Compound, Symmetry, measured, Method, Result
Tl4Ba3V4O15, R-3m, -, r²SCAN+U, volume 16.9 Å³/atom
antifluorite lithium sulfide, Fm-3m, "formation enthalpy = -106.7 kcal/mol, or -1.542 eV/atom (298 K)", r²SCANh, formation energy -1.53 eV/atom
RbGaSi3As4, Cm, -, r2SCAN, volume 27.3 Å³/atom
La5CuS4, Cm, -, r2SCAN, formation energy -1.96 eV/atom